Task: estimate the RPBE//r2SCAN+rVV10 result for the reaction RuCpEt(CO)2 → C9H9O2Ru* + H* (by C-H scission; RuCpEt(CO)2 = dicarbonyl(cyclopentadienyl)(ethyl)ruthenium) on bare C54-TiSi2(001) (1.57 nm² cell) (remark: r2SCAN+rVV10 missed its lab check on barriers; includes a rearrangement of the surface; the adsorbed molecule has a nearly broken bond; the slab has a lower form).
Answer: surface reaction barrier starting from the adsorbed state 0.51 eV

Task: estimate the r2SCAN+rVV10 result for the etch step (*O)3Zr(OH) + HF(g) → (*O)3ZrF + H2O(g) (HF replacing OH; Zr in place of the reacting Si atom) on α-cristobalite SiO2(101) surface with 4.9 single silanols/nm² (1.63 nm² cell) (remark: this method missed its lab check on barriers; a barrierless path may exist; a higher saddle may lie on the way; the saddle covers only a later part of the step).
Answer: energy barrier measured from the path's initial state 0.40 eV, ΔE‡ measured from the separated reactants -1.21 eV and overall reaction barrier, taken as the greatest climb from any state to a later one on the energy profile including desorption 1.09 eV

Q: What does r2SCAN+rVV10 give for the reaction C4H4N* + H* → pyrrole at a full inhibitor layer of pyrrole (bound by pyrrole + OH* → C4H4N* + H2O; 3.3 per nm²) on amorphous HfO2 with 6.7×10¹⁴ OH/cm² (1.19 nm² cell) (remark: this method missed its lab check on layers' densities and losses; one patch of a glass that a learned potential made)?
A: The activation energy Ea is 0.59 eV, the reaction energy to the adsorbed products is 0.27 eV, the energy of reaction to the separated products is 1.05 eV and the energy cost of desorbing the volatile by-product is 0.79 eV.

Q: What does HSE06-D3(BJ)//r2SCAN+rVV10 with a ωB97M-V cluster correction give for the etch step (*Si)3SiCl + HF(g) → (*Si)3SiF + HCl(g) (HF replacing Cl) on Cl-covered Si(111) with one adatom bound to each topmost Si (1.15 nm² cell) (remark: r2SCAN+rVV10 missed its lab check on barriers; a higher saddle may lie on the way)?
A: The E_act (adsorbed reactants → TS) is 1.61 eV, the ΔE‡ measured from the separated reactants is 1.48 eV and the E(TS) − E(adsorbed products) is 1.80 eV.

Task: estimate the RPBE//r2SCAN+rVV10 result for the reaction Cl* + H* → HCl(g) (recombinative desorption) at the two atoms of one dimer (Si-Cl and Si-H) on Si(001)-(2×1):H with one P atom immediately below the reaction site, which is itself not part of the H coverage (2.36 nm² cell) (remark: r2SCAN+rVV10 missed its lab check on barriers).
Answer: barrier height 1.85 eV, reverse activation barrier measured from the adsorbed final state 0.25 eV and energetic span of the reaction path, desorption included (largest rise from any state to a later one) 1.85 eV

Task: estimate the rev-vdW-DF2//r2SCAN+rVV10 result for the ligand transfer F* + AlCl(CH3)2 → Cl* + AlF(CH3)2, which hands Cl to a top Al atom (originally bonded to 5 F) on amorphous AlF3 (1.39 nm² cell) (remark: r2SCAN+rVV10 missed its lab check on barriers; a higher saddle may lie on the way; a lower path may exist; one site of one small amorphous model; the barrier may be largely the molecule's release from another site).
Answer: E(TS) − E(adsorbed state) 0.92 eV, energy of the TS referenced to the separated reactants -0.92 eV, reverse reaction barrier with the products still adsorbed 0.09 eV and effective barrier including desorption, defined as the largest rise from any state to a later state 1.93 eV

Task: estimate the r2SCAN+rVV10 result for the reaction MoCl5 → MoCl4* + Cl* on bare (0001) face of ruthenium (1.01 nm² cell) (remark: this method missed its lab check on barriers).
Answer: surface reaction barrier starting from the adsorbed state 0.14 eV and transition-state energy referenced to the reactants at infinite separation -5.82 eV

Task: estimate the rev-vdW-DF2//r2SCAN+rVV10 result for the reaction SiH3* + H* → SiH2* + H2(g) (elimination from an adsorbed fragment; the group's H leaves with the other site's H) at neighbouring atoms of two dimers in one row (Ge-SiH3 and Ge-H) on otherwise H-covered Ge(001) with a (2×1) reconstruction (2.56 nm² cell) (remark: not checked against measurements; may be too high, as the path was followed without spin).
Answer: barrier height 2.11 eV

Q: What does rev-vdW-DF2//r2SCAN+rVV10 give for the reaction O-H* + HfCp(OMe)3 → O-Hf(C5H5)(OMe)2* + MeOH (HfCp(OMe)3 = (cyclopentadienyl)trimethoxohafnium) on native copper oxide modeled as Cu2O(100) with 5.6 bridging OH nm⁻² (1.43 nm² cell) (remark: r2SCAN+rVV10 missed its lab check on barriers)?
A: The surface reaction barrier starting from the adsorbed state is 0.16 eV and the transition-state energy referenced to the reactants at infinite separation is -0.76 eV.

Task: estimate the r2SCAN+rVV10 result for the reaction O-H* + ZrCp(NMe2)3 → O-Zr(NMe2)3* + CpH (first ligand exchange) on monoclinic ZrO2(-111) with a bridging hydroxyl coverage of 4.5 OH/nm² (1.33 nm² cell) (remark: this method missed its lab check on barriers; a higher saddle may lie on the way; the saddle covers only a later part of the step).
Answer: activation barrier from the start of the path 0.26 eV, apparent barrier referenced to separated reactants -2.26 eV, reverse activation barrier measured from the adsorbed final state 0.69 eV and energetic span of the reaction path, desorption included (largest rise from any state to a later one) 0.69 eV

Q: What does HSE06-D3(BJ)//r2SCAN+rVV10 give for the reaction NH3(g) + H* → NH2* + H2(g) (exchange with a surface group; the two bonds swap partners) at a surface Si atom on H-covered (0001) surface of 4H-SiC (0.98 nm² cell) (remark: not checked against measurements)?
A: The barrier height referenced to the adsorbed state is 1.37 eV, the apparent barrier referenced to separated reactants is 1.24 eV, the reverse activation barrier measured from the adsorbed final state is 1.76 eV and the energetic span of the reaction path, desorption included (largest rise from any state to a later one) is 1.37 eV.

Q: What does r2SCAN+rVV10 give for the reaction RuCp2 → C10H9Ru* + H* (by C-H scission; RuCp2 = bis(cyclopentadienyl)ruthenium) on bare (111) face of platinum (1.07 nm² cell) (remark: this method missed its lab check on barriers; a higher saddle may lie on the way; crowded by its periodic images; its electronic state is in doubt; the adsorbed molecule has a nearly broken bond)?
A: The surface reaction barrier starting from the adsorbed state is 0.81 eV.